Rh5Ni4 (101) in I4/mmm, No. 139, 9.9-Å-thick slab by DFT (PBEsol) => density of states within about 0.2 eV of the Fermi level 1.813 states/eV per atom, spin polarisation near the Fermi level -2.61 %, largest spin moment on one atom 0.526 μB